## the reactant complex of the gas-phase protolysis Pt(NH2)F5 + NH3 → Pt(NH2)2F4 + HF, triplet
ωB97X-D3(BJ) results
entropy minus the summed entropies of the isolated reactants, all at 1 bar and 298 K: -135.7 J/(mol K)
bond length d_F–N of the additional bond between the two reacting species: 2.18 Å
MBO of the extra F–N bond between the two reactants: 0.25
Hirshfeld group charge Q of the atoms originating from the first reactant: -0.49 e
net spin population (α − β) on the first reactant moiety: 1.18

## CF₂ on α-cristobalite SiO₂ (101) with 4.9 OCH₃ per square nanometre, molecularly adsorbed at 0.61 per nm²
HSE06-D3//r²SCAN+rVV10 results
remark: not checked against measurements; distant slab atoms move, so it may depend on the cell's size; at best metastable, as a reacted form is lower in r2SCAN+rVV10
adsorption energy E_ads (negative = exothermic): -0.15 eV

## Nb_4/ML-MoTe₂ (ML = monolayer), most stable structure located, not reacted with the substrate
rev-vdW-DF2 results
remark: the same calculation in r2SCAN+rVV10 missed its lab check; rests on an intact structure that is metastable against reacting with the surface; the program warned about an electronic state
energy to remove one atom from the cluster as an isolated adatom: 3.13 eV

## the gas-phase protolysis Hf(CH3O)4 + HBr → Hf(CH3O)3Br + CH3OH
PBE0-D3(BJ) on a saddle from the learned potential OrbMol-v2 results
remark: not checked against measurements; DFT didn't confirm this saddle
E_el(TS) − ΣE_el(isolated reactants) for the singlet path: -32.6 kJ mol⁻¹

## (Ca, Zr)-codoped w-GaN with Ca on 16.7% and Zr on 16.7% of cation sites, (0001) epitaxial film, biaxial strain of 0%, alloy modelled by one Ga₃₂Ca₈Zr₈N₄₈ SQS, spatially uniform P reversal passing through hexagonal BN-like layers
r²SCAN+rVV10 results
remark: this method missed its lab check; real films switch at far lower fields
forward-switching intrinsic E_c, from the steepest gradient of the energy–polarization path: 27.0 MV/cm
backward-switching intrinsic E_c, from the steepest gradient of the energy–polarization path: 27.6 MV/cm

## TaN(111)(Ta-terminated)/Hf₀.₅Zr₀.₅O₂(001)/TaN(111)(Ta-terminated) supercell in short circuit, with Hf₀.₅Zr₀.₅O₂ in the monoclinic P21/c phase, 8 cation planes thick, ordered alloy, clamped to the polar phase's lattice, twofold axis a along the polar phase's long axis, rock-salt TaN strained to fit the film, abrupt single-domain model
LDA on r²SCAN+rVV10 geometries results
remark: the same calculation in HSE06 missed its lab check; a band edge may be pinned at the Fermi level
n-type Schottky barrier height Φ_Bn (mean of the two interfaces): 0.25 eV
hole injection barrier averaged over the top and bottom electrodes: 3.49 eV

## MoSi₂ (space group I4/mmm), iron diffusing by the vacancy mechanism, substituting for Mo, as a complex with a vacant Mo site
r2SCAN results
remark: not checked against measurements; an upper bound; activation energies built on it missed their lab check
in-plane migration barrier, (001) plane: 6.34 eV
upper limit on the migration energy for diffusion in all three dimensions: 7.36 eV
highest saddle-point energy for solute jumps, relative to the most stable solute–vacancy pair: 4.20 eV

## hydroxyl-terminated wurtzite-type ZnO(101̄0) with 3.0 terminal and 3.0 bridged OH per nm² plus 3.0 coadsorbed H₂O per nm², band of the Zn-O stretch of OH2 bonded to Zn (mixed with the antisymmetric Zn-O stretch of OH bonded to three Zn; 4 modes per cell), 1.3 nm² surface cell
r²SCAN+rVV10 results
remark: such values missed their lab check in r2SCAN+rVV10
intensity-weighted centroid of the harmonic frequencies: 390 cm-1
vibrational wavenumber in the harmonic approximation with hydrogen exchanged for deuterium: 381 cm-1